First-principles data

1. ErCuS2 (space group Pnma), Ni on Cu's site, in the growth that favours it most: r²SCAN with HSE06 band edges formation energy with Fermi level at valence band top (charge +1) -0.16 eV, formation energy with Fermi level at valence band top (charge 0) 0.58 eV, formation energy with Fermi level at valence band top (charge -1) 2.19 eV
2. Sr5Ge2N6 (space group C2/c), La on Sr's site, site 8f at 0.16 0.41 0.72, in equilibrium with the phases into which the crystal would decompose: r²SCAN with HSE06 band edges formation energy with Fermi level at valence band top (charge +1) -1.27 eV, formation energy with Fermi level at valence band top (charge 0) 1.23 eV
3. olivine-type Mg2SiS4, sulfur on the silicon site, in the growth regime where the defect forms most readily: r²SCAN with HSE06 band edges formation energy with Fermi level at valence band top (charge +2) -0.43 eV, formation energy with Fermi level at valence band top (charge +1) 1.06 eV, formation energy with Fermi level at valence band top (charge 0) 2.20 eV, formation energy with Fermi level at valence band top (charge -1) 4.49 eV, formation energy with Fermi level at valence band top (charge -2) 7.03 eV, formation energy with Fermi level at valence band top (charge -3) 10.78 eV
4. PdGeS3 (space group C2/m), S vacancy, site 4i at 0.42 0 0.71, in the growth that favours it most: r²SCAN+rVV10 with HSE06 band edges formation energy with Fermi level at valence band top (charge 0) 1.47 eV, formation energy with Fermi level at valence band top (charge -1) 3.20 eV, formation energy with Fermi level at valence band top (charge -2) 5.29 eV
5. KCuZrS3 (space group No. 63), potassium on the copper site, in the growth regime where the defect forms most readily: r²SCAN with HSE06 band edges formation energy with Fermi level at valence band top (charge 0) 3.45 eV
6. chalcopyrite CdSiAs2 (space group I-42d), As vacancy, in the growth that favours it most: r²SCAN with HSE06 band edges formation energy with Fermi level at valence band top (charge +3) 2.04 eV, formation energy with Fermi level at valence band top (charge +2) 2.00 eV, formation energy with Fermi level at valence band top (charge +1) 1.94 eV, formation energy with Fermi level at valence band top (charge 0) 2.18 eV, formation energy with Fermi level at valence band top (charge -1) 2.66 eV, formation energy with Fermi level at valence band top (charge -2) 4.19 eV
7. stannite-type Cu2HgGeS4, mercury-site lithium, in the growth regime where the defect forms most readily: r²SCAN with HSE06 band edges formation energy with Fermi level at valence band top (charge 0) 0.70 eV, formation energy with Fermi level at valence band top (charge -1) 0.74 eV
8. MgGa2SiN4 (space group No. 121), magnesium-site lithium, in the growth regime where the defect forms most readily: r²SCAN with HSE06 band edges (remark: further charges may be stable) formation energy with Fermi level at valence band top (charge 0) 2.01 eV, formation energy with Fermi level at valence band top (charge -1) 3.06 eV
9. stibnite antimony trisulfide, antimony on the sulfur site, 4c site at fractional coordinates (0.38, 0.25, 0.56), growth optimized for forming this defect: r²SCAN+rVV10 with HSE06 band edges formation energy with Fermi level at valence band top (charge +3) -1.42 eV, formation energy with Fermi level at valence band top (charge +2) -0.23 eV, formation energy with Fermi level at valence band top (charge +1) -0.06 eV, formation energy with Fermi level at valence band top (charge 0) 1.15 eV, formation energy with Fermi level at valence band top (charge -1) 1.99 eV
10. SrGaTaO5 (space group No. 15), strontium-site lanthanum, in the growth regime where the defect forms most readily: r²SCAN with HSE06 band edges (remark: further charges may be stable) formation energy with Fermi level at valence band top (charge +1) -3.57 eV, formation energy with Fermi level at valence band top (charge 0) 1.23 eV
11. TlGeS2 (space group No. 62), sulfur-site vacancy, 4c site at fractional coordinates (0.01, 0.25, 0.92), growth optimized for forming this defect: r²SCAN+rVV10 with HSE06 band edges (remark: further charges may be stable; From another starting structure this defect rearranged the whole cell, so a lower form exists, its energies are upper limits, and its levels may be wrong) formation energy with Fermi level at valence band top (charge 0) 0.53 eV
12. BaAsSe3 (space group No. 14), selenium-site chlorine, at (0.13, 0.19, 0.95), Wyckoff 4e, for the growth condition that minimizes the defect's E_f: r²SCAN+rVV10 with HSE06 band edges formation energy with Fermi level at valence band top (charge +1) 0.26 eV, formation energy with Fermi level at valence band top (charge 0) 1.30 eV, formation energy with Fermi level at valence band top (charge -1) 2.44 eV
13. BaGeO3 (space group P212121), O vacancy, site 4a at 0.24 0.1 0.59, in the growth that favours it most: r²SCAN with HSE06 band edges (remark: further charges may be stable) formation energy with Fermi level at valence band top (charge +2) -4.17 eV, formation energy with Fermi level at valence band top (charge +1) -1.62 eV, formation energy with Fermi level at valence band top (charge 0) 0.57 eV
14. Ag2HgI4 (silver tetraiodomercurate) (space group No. 111), silver-site strontium, assuming phase equilibrium with the bulk decomposition products: r²SCAN+rVV10 with HSE06 band edges formation energy with Fermi level at valence band top (charge +1) 0.17 eV, formation energy with Fermi level at valence band top (charge 0) 1.32 eV, formation energy with Fermi level at valence band top (charge -1) 2.72 eV
15. In2(CN2)3 (space group R-3c), interstitial In, in equilibrium with the phases into which the crystal would decompose: r²SCAN with HSE06 band edges (remark: further charges may be stable) formation energy with Fermi level at valence band top (charge +3) -4.26 eV, formation energy with Fermi level at valence band top (charge +2) -2.48 eV, formation energy with Fermi level at valence band top (charge +1) -1.07 eV
16. sinnerite (Cu6As4S9), copper-site magnesium, Wyckoff site 1a, (x, y, z) = (0.85, 0.94, 0.61), atomic chemical potentials minimizing the defect formation energy: r²SCAN with HSE06 band edges (remark: further charges may be stable) formation energy with Fermi level at valence band top (charge +1) 0.26 eV, formation energy with Fermi level at valence band top (charge -1) 1.42 eV
17. Y6SeO12 (space group No. 148), lithium in an interstitial position, assuming phase equilibrium with the bulk decomposition products: r²SCAN with HSE06 band edges (remark: further charges may be stable) formation energy with Fermi level at valence band top (charge +1) -0.59 eV
18. La3CuSiS7 (space group No. 173), hydrogen in an interstitial position, in the growth regime where the defect forms most readily: r²SCAN with HSE06 band edges formation energy with Fermi level at valence band top (charge +1) 0.38 eV, formation energy with Fermi level at valence band top (charge 0) 2.58 eV, formation energy with Fermi level at valence band top (charge -1) 3.37 eV
19. CuAu-ordered Ga2AsP (space group No. 115), phosphorus-site vacancy, in the growth regime where the defect forms most readily: r²SCAN with HSE06 band edges (remark: further charges may be stable) formation energy with Fermi level at valence band top (charge +3) 1.90 eV, formation energy with Fermi level at valence band top (charge +2) 2.01 eV, formation energy with Fermi level at valence band top (charge +1) 1.95 eV, formation energy with Fermi level at valence band top (charge 0) 2.88 eV, formation energy with Fermi level at valence band top (charge -1) 3.77 eV, formation energy with Fermi level at valence band top (charge -2) 5.43 eV
20. gallium antimonide-I, antimony-site tellurium, in the growth regime where the defect forms most readily: r²SCAN+rVV10 with HSE06 band edges (remark: further charges may be stable) formation energy with Fermi level at valence band top (charge +1) 0.14 eV, formation energy with Fermi level at valence band top (charge 0) 1.01 eV, formation energy with Fermi level at valence band top (charge -1) 2.59 eV
21. Co3InSnS2 (space group R-3m), In vacancy, in the growth that favours it most: r²SCAN with HSE06 band edges formation energy with Fermi level at valence band top (charge 0) 3.60 eV, formation energy with Fermi level at valence band top (charge -1) 3.61 eV, formation energy with Fermi level at valence band top (charge -2) 3.63 eV, formation energy with Fermi level at valence band top (charge -3) 3.67 eV
22. Cu2HgSiTeS3 (space group No. 8), silicon-site aluminum, in the growth regime where the defect forms most readily: r²SCAN with HSE06 band edges (remark: further charges may be stable) formation energy with Fermi level at valence band top (charge -1) 1.22 eV
23. InAlO3 (space group No. 194), aluminum-site vacancy, in the growth regime where the defect forms most readily: r²SCAN with HSE06 band edges (remark: further charges may be stable) formation energy with Fermi level at valence band top (charge +3) 4.90 eV, formation energy with Fermi level at valence band top (charge +2) 4.38 eV, formation energy with Fermi level at valence band top (charge +1) 5.16 eV, formation energy with Fermi level at valence band top (charge 0) 5.61 eV, formation energy with Fermi level at valence band top (charge -1) 7.32 eV, formation energy with Fermi level at valence band top (charge -2) 8.92 eV
24. WMoSe4 (space group No. 187), tungsten on the molybdenum site, in the growth regime where the defect forms most readily: r²SCAN+rVV10 with HSE06 band edges formation energy with Fermi level at valence band top (charge 0) 0.03 eV